Computed values

compound & space group & case & functional & remark & result \\
\hline
pyrite-type OsS2 & Pa-3 & electrons & r2SCAN+SOC & The undoped crystal's own electrons and holes change the coefficient by 10 μV/K or more up to 10¹⁹ per cm³ at 300 K, up to 10¹⁹ at 600 K and up to 10²⁰ at 900 K, and the second set's often at heavier doping and lower temperature too. Those values hang on the gap, and on giving electrons and holes the same relaxation time. r2SCAN usually makes a gap too narrow. HSE06 gives these bands a gap of 0.67 eV & S at carrier concentration 1e+18 cm⁻³ and T = 600 K -88 μV K⁻¹; S at carrier concentration 1e+19 cm⁻³ and T = 600 K -92 μV K⁻¹; S at carrier concentration 1e+20 cm⁻³ and T = 600 K -73 μV K⁻¹ \\
thortveitite-type Mg2As2O7 & C2/m & electrons & HSE06+SOC & - & S at carrier concentration 1e+18 cm⁻³ and T = 600 K -470 μV K⁻¹; S at carrier concentration 1e+19 cm⁻³ and T = 600 K -276 μV K⁻¹; S at carrier concentration 1e+20 cm⁻³ and T = 600 K -109 μV K⁻¹ \\
MnO$_4$Rb & Pnma, No. 62 & electrons as charge carriers & HSE06+SOC & The electrons are so heavy that they may hop rather than move in bands, which the calculation assumes & S at carrier concentration 1e+18 cm⁻³ and T = 600 K -818 μV K⁻¹; S at carrier concentration 1e+19 cm⁻³ and T = 600 K -619 μV K⁻¹; S at carrier concentration 1e+20 cm⁻³ and T = 600 K -421 μV K⁻¹; S at carrier concentration 1e+21 cm⁻³ and T = 600 K -226 μV K⁻¹ \\
Bi$_2$S$_3$ & R$\bar{3}$m, No. 166 & electrons as charge carriers & r2SCAN+SOC & The undoped crystal's own electrons and holes change the coefficient by 10 μV/K or more up to 10¹⁸ per cm³ at 600 K and up to 10¹⁹ at 900 K, and the second set's often at heavier doping and lower temperature too. Those values hang on the gap, and on giving electrons and holes the same relaxation time. r2SCAN usually makes a gap too narrow. HSE06 gives these bands a gap of 0.61 eV & S at carrier concentration 1e+18 cm⁻³ and T = 600 K -299 μV K⁻¹; S at carrier concentration 1e+19 cm⁻³ and T = 600 K -249 μV K⁻¹; S at carrier concentration 1e+20 cm⁻³ and T = 600 K -103 μV K⁻¹ \\